Simulation summary

gaseous AlCl2(NSi2H6), name: dichloro(disilylamido)aluminium
functional: binary-encounter-Bethe (BEB) theory on Hartree-Fock orbitals with an ωB97M-V threshold
remark: not checked against measurements
rate coefficient for ionization by electron impact (Maxwell–Boltzmann distribution, k_BT_e = 2 eV): 2.7e-16 m³/s
rate coefficient for ionization by electron impact (Maxwell–Boltzmann distribution, k_BT_e = 3 eV): 2.8e-15 m³/s
rate coefficient for ionization by electron impact (Maxwell–Boltzmann distribution, k_BT_e = 5 eV): 2.2e-14 m³/s
rate coefficient for ionization by electron impact (Maxwell–Boltzmann distribution, k_BT_e = 10 eV): 1.2e-13 m³/s

cyclo[CH2CH2CH2CHCH] adsorbed on Mo(110)
functional: detailed balance with unit sticking on rev-vdW-DF2
remark: this method missed its lab check on binding energies
log₁₀ of the desorption rate coefficient in s⁻¹ at 200 °C: -1.8
log₁₀ of the desorption rate coefficient in s⁻¹ at 300 °C: 1.6
log₁₀ of the desorption rate coefficient in s⁻¹ at 400 °C: 4.0

clean (110)-oriented RuAl surface, Hf atom (in Cl3Hf; bonded to 3 Cl, and to 2 Ru and Al of the surface) of reacted HfCl4 (split into Cl3Hf (on Al and Ru) and Cl (on Al and Ru)), adsorbed at a surface density of 1.00 × 10¹⁴ per cm²
functional: r²SCAN ΔSCF on r²SCAN+rVV10 geometries
remark: its lab check passed, but had no case like this; its calibration, in a metal, may not carry over; other products may be lower; less sure for a transition metal in a compound
binding energy of the Hf 4f7/2 photoemission line (zero at the Fermi level, calibrated using one measured line): 15.55 eV

*Al(CH3)BrCl → *Al(CH3)Cl + *Br on Al3Ti(110) (Al-terminated)
functional: rev-vdW-DF2
remark: this method missed its lab check; the top lies below the separated reactants or products
activation energy from the adsorbed reactant: 0.13 eV
TS energy vs. gas-phase reactant: -1.69 eV

scission of surface-bound CH2NH into surface-bound CH2 and NH on Ru(0001)
functional: harmonic transition-state theory on optB88-vdW//rev-vdW-DF2
remark: the same calculation in rev-vdW-DF2 missed its lab check on barriers
log10 k_fwd (s⁻¹) at 200 °C: 2.2
log10 k_fwd (s⁻¹) at 300 °C: 4.2
log10 k_fwd (s⁻¹) at 400 °C: 5.6
log10 of the reverse rate constant in s⁻¹ at 300 °C, per site at unit coverages: -3.8
log10 of the reactive sticking probability at 300 °C: 0.0

gaseous W(PF3), name: (trifluorophosphine)tungsten
functional: ωB97X-D3(BJ)
remark: a ground state's spin is unsure
interatomic distance d(W-P): 2.232 angstrom

Si3N4 (P63/m), β-Si3N4-type structure, in biaxial tension in (11-20), equal strains in the plane, free along its normal
functional: r2SCAN
in-plane Cauchy stress (σ1 + σ2)/2 under 0.8% biaxial strain: 3.99 GPa
in-plane Cauchy stress (σ1 + σ2)/2 under 2% biaxial strain: 9.68 GPa
in-plane Cauchy stress (σ1 + σ2)/2 under 4% biaxial strain: 18.3 GPa
in-plane Cauchy stress (σ1 + σ2)/2 under 6% biaxial strain: 25.9 GPa
in-plane Cauchy stress (σ1 + σ2)/2 under 8% biaxial strain: 32.4 GPa
in-plane Cauchy stress (σ1 + σ2)/2 under 10% biaxial strain: 38.0 GPa

the gas-phase ligand exchange Mo(CH2CHCH2)Cp(CO)2 + Al(CH3)3 → Mo(CH2CHCH2)(CH3)(CO)2 + Al(CH3)2Cp
functional: PW6B95-D3(BJ)//ωB97X-D3(BJ)
remark: not checked against measurements
ΔH of reaction at 298 K: 210.9 kJ/mol

TiCl4 adsorbate on a bare m-ZrO2(001) slab, molecular adsorbate, areal density 0.93 nm⁻²
functional: HSE06-D3//r²SCAN+rVV10
remark: not checked against measurements; the surface is metastable, as it has a lower form; at best metastable, as a reacted form is lower in r2SCAN+rVV10
binding energy to the surface (negative if bound): -3.40 eV

methyl-functionalized amorphous SiO2 (model of SiOCH) with 2.8 Si-CH3/nm² and 1.4 OH/nm², reaction O-H* + HfCl4 → O-HfCl3* + HCl at a full inhibitor layer of acetic acid (bound by AcOH + OH* → C2H3O2* + H2O; 0.7 per nm²), 1.45 nm² supercell
functional: r²SCAN+rVV10
remark: one patch of a glass that a learned potential made; the slab may have a lower form
atoms-in-molecules (AIM) charge of the reacting O atom at the transition state: -1.48 e
atoms-in-molecules (AIM) charge of the reacting H atom at the transition state: 0.45 e
atoms-in-molecules (AIM) charge of the reacting Hf atom at the transition state: 2.48 e
atoms-in-molecules (AIM) charge of the reacting Cl atom at the transition state: -0.48 e

the gas-phase reaction Ta(NEtMe)5 + H2S → Ta(NEtMe)4(SH) + HNEtMe
functional: PBE0-D3(BJ)
remark: not checked against measurements; the barrier from the reactants' complex may be much higher
HTS − ΣH(separated reactants) at 298 K, one step: 13.3 kJ/mol
activation entropy at 298 K and 1 bar for a single step, relative to separated reactants: -175 J/(mol K)

amorphous phase of In-Ga-Zn-O with 2:1:2 cation stoichiometry, O atom (bonded to 1 In, 1 Ga and 2 Zn at 1.95 to 2.16 Å), no defects, quench #4
functional: HSE06 on r²SCAN geometries
remark: such values missed their lab check; a learned potential made the glass; the sign means little, as η is near 1
NQCC C_Q for ¹⁷O: -1.69 MHz

Hf(NEtMe)4 adsorbed on bare monoclinic HfO2(-111), molecular adsorbate, areal density 0.76 nm⁻²
functional: r²SCAN+rVV10
largest change in d(C–H) from the free to the adsorbed molecule: 0.016 angstrom

amorphous indium gallium oxide with an atomic In:Ga ratio of 1:5, In atom (bonded to 6 O; 3.51 Å from the defect) at an O vacancy holding one H (charge -1; as H on metal; the missing O was bonded to 1 In and 3 Ga; nearest metals Ga at 1.5 Å, Ga at 2.1 Å, Ga at 2.1 Å, In at 2.3 Å and In at 3.5 Å)
functional: r2SCAN
remark: not checked against measurements; a learned potential made the glass; metals trap two of the electrons, and in HSE06 such forms are almost never as stable as charge +1; without the cell's charged background, about 0.2 eV higher per unit of positive charge; with the core hole its sign may differ
initial-state In 1s binding energy relative to the average for indium in the defect-free film: 0.03 eV
In 1s binding energy shift without final-state effects, relative to the same atom in the absence of the defect: 0.08 eV

gas-phase reaction [Cu(triaz)]2 → 2 Cu(triaz), triaz: 1,3-diisopropyltriazenido
functional: a collision-limit estimate on PBE0-D3(BJ)
remark: not checked against measurements; the functionals disagree widely
log10 of the upper-bound first-order rate constant (s⁻¹) in the high-pressure limit at 200 °C: -24.6
log10 of the upper-bound first-order rate constant (s⁻¹) in the high-pressure limit at 300 °C: -16.6
log10 of the upper-bound first-order rate constant (s⁻¹) in the high-pressure limit at 400 °C: -11.0

bare Ta(110), ordered monolayer of the phosphonic acid C12H27O3P (R-PO(OH)2 → RPO3* + H2, R = dodecyl), 4.35 molecules per nm², 1 per cell
functional: optB88-vdW on rev-vdW-DF2 geometries
remark: not checked against measurements
reaction energy per molecule relative to the uncoated surface and gas-phase molecules (negative = favorable): -5.29 eV

alpha-aluminum oxide, point defect N_O, charge 0, spin 1/2, about C2 symmetry, nucleus: O with 4 Al at 1.85 to 1.97 Å, 2.86 Å from the atom with the most spin, mean of 2 alike
functional: HSE06
¹⁷O isotropic hyperfine coupling constant: -0.52 MHz
¹⁷O axial hyperfine parameter b with A∥ = a + 2b: -0.93 MHz
quadrupolar coupling constant χ of oxygen-17: 2.48 MHz
electric field gradient asymmetry parameter: 0.41
spin-up minus spin-down electron count in the atom's Voronoi cell: 0.003 electrons
p-projected spin magnetization within the atom's PAW sphere: 0.003 electrons

Li2AuTl (F-43m), structure optimized with r2SCAN
functional: r2SCAN
remark: the lattice has imaginary phonons at 295 K in one or more functionals
ballistic-limit conductance per cross-sectional area, current crossing the (001) plane: 0.708 ×10¹⁵ S/m²
ballistic-limit conductance per cross-sectional area, current crossing the (110) plane: 0.696 ×10¹⁵ S/m²
ballistic-limit conductance per cross-sectional area, current crossing the (111) plane: 0.711 ×10¹⁵ S/m²

two-atom system of uncharged P and Ir in free space, lowest potential curve found, separated-atom asymptote set to zero
functional: scalar-relativistic ωB97M-V
remark: not checked against measurements
interaction energy at a separation of 0.25 Å: 10679.2 eV
interaction energy at a separation of 0.3 Å: 6821.6 eV
interaction energy at a separation of 0.35 Å: 4577.5 eV
interaction energy at a separation of 0.4 Å: 3178.8 eV
interaction energy at a separation of 0.45 Å: 2251.3 eV
interaction energy at a separation of 0.5 Å: 1622.4 eV

gas-phase reaction MoOF4 + SiH3NHSiH3 → Mo(N(SiH3)2)(OH)F4, second reactant: a molecular model of an imide bridge; surface modeled: silicon nitride
functional: r²SCAN-D4//ωB97X-D3(BJ)
remark: not checked against measurements
ΔH of reaction at 298 K: 37.3 kJ/mol

oxygen interstitial in low-density a-InGaZnO4 with a density of 4.75 g cm⁻³, q = -1, d(O–Zn) = 2.04 Å, d(O–In) = 2.10, 2.21 Å
functional: r2SCAN
remark: a learned potential made the glass
Bader charge on that O atom: -1.28 e

LaPd2Si2 (I4/mmm)
functional: PBEsol
remark: not checked against measurements
ballistic-limit conductance per cross-sectional area, current crossing the (001) plane: 0.745 ×10¹⁵ S/m²
ballistic-limit conductance per cross-sectional area, current crossing the (100) plane: 0.541 ×10¹⁵ S/m²
ballistic-limit conductance per cross-sectional area, current crossing the (110) plane: 0.532 ×10¹⁵ S/m²
ballistic-limit conductance per cross-sectional area, current crossing the (101) plane: 0.603 ×10¹⁵ S/m²
ballistic-limit conductance per cross-sectional area, current crossing the (111) plane: 0.565 ×10¹⁵ S/m²
⟨G/A⟩ in the ballistic limit, averaged over all plane normals: 0.633 ×10¹⁵ S/m²

CHD* on Rh(211), chd: 1,3-cyclohexadiene
functional: optB88-vdW//rev-vdW-DF2
remark: the same calculation in rev-vdW-DF2 missed its lab check
ΔE_ads (negative for stable adsorption): -2.88 eV
E_f (vs. CH4(g), H2(g)): 3.62 eV

ZrO2 in the tetragonal P42/nmc structure with Mn replacing 9.38% of the cations, charge-balanced by vacancies on 4.69% of the O sites, cell and ions relaxed to zero stress, single Zr29Mn3O61 SQS cell
functional: r²SCAN+rVV10
remark: an electronic state is unsure
effective coordination number of Mn: 5.6
mean bond distance of Mn to its bonded neighbours: 2.173 angstrom
effective coordination number of Zr: 6.7
mean bond distance of Zr to its bonded neighbours: 2.153 angstrom
effective coordination number of O: 3.5
mean bond distance of O to its bonded neighbours: 2.155 angstrom

amorphous Si2N2O with 1.7 NH2/nm², 3.4 OH/nm² and 3.4 NH/nm², band of the symmetric N-H stretch of NH2 bonded to Si (2 modes per cell), cell area 1.2 nm²
functional: PBEsol
remark: one small patch, and a learned potential made the glass
bond length averaged over the stretching bonds: 1.022 angstrom

bare MgO(100), C atom (in C5H7O2; bonded to 3 H and C; one of 2 alike) of reacted acetylacetone (enol) (split into C5H7O2 (on Mg) and H (on O)), coverage 0.71 per nm²
functional: PBEsol ΔSCF on r²SCAN+rVV10 geometries
remark: other products may be lower
BE(C 1s) relative to E_vac of the surface prior to adsorption (single-line experimental calibration): 289.51 eV

gas-phase dissociative ionization e⁻ + Hf(NMe2)(OH)2 → Hf(OH)2 + NMe2⁺ + 2 e⁻
functional: ωB97M-V//ωB97X-D3(BJ)
remark: not checked against measurements; a ground state's spin is unsure; the ion is taken intact, though it has a lower isomer
thermodynamic energy threshold E_thr at 0 K: 12.47 eV

diamond cubic silicon, point defect Tc_Si, charge-state-specific ground-state geometry
functional: DD-r²SCAN
acceptor ionization energy (0/-): 0.42 eV
pressure derivative of the (0/-1) level position above the valence-band maximum: -10 meV/GPa
d(EC − ET)/dp, 0/-1 level: -7 meV/GPa
experiment: Si (Fd-3m): defect level below the conduction band 0.07 eV (for Tc, acceptor)

near-interface oxygen vacancy in a-Al2O3/a-SiO2, d = 2.1 Å from interface 1 into a-Al2O3, local coordination 3 × Al
functional: TASK
remark: one site in one model; a metastable level in HSE06; the same calculation in HSE06 missed its lab check
E(+1/0) − EV, with EV of amorphous Al2O3: 2.82 eV

gaseous BaF, name: barium monofluoride
functional: B2GP-PLYP-D3(BJ)//ωB97X-D3(BJ)
remark: not checked against measurements
IE_v: 4.81 eV
AIE: 4.78 eV
vertical electron affinity (VEA): 0.71 eV
EA_adiab: 0.75 eV
negative-ion vertical detachment energy: 0.75 eV

clean (110) surface of tungsten, reaction Ru(tmm)(CO)3 → Ru(tmm)(CO)2* + CO* (Ru(tmm)(CO)3 = tricarbonyl(trimethylenemethane)ruthenium) at a full inhibitor layer of butanal (bound by butanal → C4H7O* + ½ H2; 4.0 per nm²), less one molecule per cell,, 1.48 nm² supercell, gas pressure 10 Pa
functional: transition-state theory on rev-vdW-DF2//r²SCAN+rVV10
remark: not checked against measurements; from a constrained structure, not a true saddle; the inhibitors move aside, over an unknown barrier; the rate leaves out the wait in a deeper state, so may be far too fast; the top may be a constrained point on the way into the layer; with estimated vibrations
common logarithm of the net per-site reaction rate in s⁻¹ at 150 °C, competition from other reactions ignored: -7.9
common logarithm of the net per-site reaction rate in s⁻¹ at 250 °C, competition from other reactions ignored: -7.1
common logarithm of the net per-site reaction rate in s⁻¹ at 350 °C, competition from other reactions ignored: -6.4

(0001) surface of GaN with three quarters of the outermost gallium atoms bonded to NH2 and the remainder to NH3, band of the torsion of NH3 bonded to Ga (one mode per cell), cell area 1.0 nm²
functional: r²SCAN+rVV10
remark: the slab has an unscreened polarization field
relative contribution of the named vibration to the band: 64 %